Calculated properties

HoFe3Au2 in P6/mmm (on the lattice of HoFe3Cu2) was studied in PBEsol, where its mean NN distance equals 2.494 angstrom and its Au-site bond length averaged over the 12 nearest neighbours equals 2.629 angstrom.

Ni8 P1 Sb2 in C2/m (cell parameters taken from Ni8As2P) was studied in r2SCAN, where its mean NN distance equals 2.244 angstrom and its Sb-site bond length averaged over the 9 nearest neighbours equals 2.493 angstrom.

Within r2SCAN, epsilon-Ti2N (sheared by +4.5% between the [110] and [001] axes) is found to have a mean NN distance of 2.054 angstrom, a minimum distance from N to its nearest neighbors of 2.036 angstrom and a longest N–X distance (X = first-shell neighbor) of 2.108 angstrom.

InGa2Al3As6 in P3m1 (on the lattice of InGa2Al3P6) was studied in r2SCAN, where its mean NN distance equals 2.383 angstrom and its As-site bond length averaged over the 4 nearest neighbours equals 2.400 angstrom.

Within r2SCAN, As2 Ga2 In3 Sb3 in Cm (cell parameters taken from In3Al2As2Sb3) is found to have a mean NN distance of 2.608 angstrom and a Ga-site bond length averaged over the 4 nearest neighbours of 2.617 angstrom.

Within r2SCAN, Ge1 Ir1 in Pnma (sheared by +1.8% between the [100] and [001] axes) is found to have a mean NN distance of 2.480 angstrom, a minimum distance from Ge to its nearest neighbors of 2.477 angstrom and a longest Ge–X distance (X = first-shell neighbor) of 2.614 angstrom.

Hg6 S4 Se1 Te1 in P3m1 (-3% [11-20] uniaxial strain, lateral dimensions fixed) was studied in r2SCAN, where its mean NN distance equals 2.574 angstrom, its minimum distance from Se to its nearest neighbors equals 2.639 angstrom and its longest Se–X distance (X = first-shell neighbor) equals 2.662 angstrom.

Ni7Mg in Fm-3m (+1% biaxial strain in the (001) plane, other dimensions held) was studied in PBEsol, where its mean NN distance equals 2.501 angstrom, its minimum distance from Ni to its nearest neighbors equals 2.501 angstrom and its longest Ni–X distance (X = first-shell neighbor) equals 2.513 angstrom.